First-principles data

Be6TeSe5 in Cm by GFN1-xTB (tight binding) -> atomic volume 17.8 Å³/atom